r2SCAN+rVV10 gives the (111) surface of NaLi2Bi (Fm-3m) (remark: may be polar) a surface energy per unit area of 0.69 J m-2.
DFT (r2SCAN) predicts that a (10-11)-oriented surface of hcp ruthenium (P6_3/mmc) has a surface energy per unit area of 3.16 J m-2.
r2SCAN+rVV10 predicts that the (210) surface of CdGeN2 (Pna21) has a surface energy per unit area of 1.79 J m-2.
In experiments on Ti (phase not stated), the mean surface energy is 1.69 J/m² (solid-vapor, at the melting point). DFT (r2SCAN) gives a (100)-oriented surface of fcc titanium a surface energy per unit area of 1.77 J m-2.
DFT (r2SCAN) predicts that a (111)-oriented surface of Ca2Zn5Si (Amm2) has a surface energy per unit area of 0.97 J m-2.
DFT (r2SCAN) predicts that the (013) surface of La3Cu4Si4 (Immm) has a surface energy per unit area of 1.34 J m-2.
DFT (r2SCAN) predicts that the (100) surface of NdRh3Sb2 (C2/m) has a surface energy per unit area of 1.14 J m-2.
DFT (r2SCAN) predicts that a (170)-oriented surface of LaRuSn2 (Cmcm) has a surface energy per unit area of 0.90 J m-2.
DFT (r2SCAN) gives the (101) surface of Be2PbSiP4 (I-4) (remark: may be polar) a surface energy per unit area of 0.93 J m-2.
r2SCAN+rVV10 predicts that a (100)-oriented surface of C6H6O8N4F4 (P2_1/c) has a surface energy per unit area of 0.15 J m-2.
DFT (r2SCAN) gives a (100)-oriented surface of MgCdSi2As4 (I-4) a surface energy per unit area of 0.92 J m-2.
r2SCAN+U predicts that the (01-1) surface of Li2Zn5Si5O16 (P1) (remark: may be polar) has a surface energy per unit area of 1.13 J m-2.
DFT (r2SCAN) gives a (221)-oriented surface of Pt3Al (Pm-3m) a surface energy per unit area of 1.97 J m-2.
DFT (r2SCAN) gives a (101)-oriented surface of Hf2VFeAl2 (Cmcm) a surface energy per unit area of 2.04 J m-2.
DFT (r2SCAN) predicts that a (001)-oriented surface of Zn6VO4(PO4)3 (P1) has a surface energy per unit area of 0.68 J m-2.
DFT (r2SCAN) predicts that a (100)-oriented surface of Sr2PO3N (Pnma) (remark: perhaps lowered by a distortion) has a surface energy per unit area of 0.98 J m-2.